First-principles data

crystal	space group	functional	elastic shear modulus [GPa]	Young's modulus of elasticity [GPa]
CuGeO3	R-3	r²SCAN+U	25	69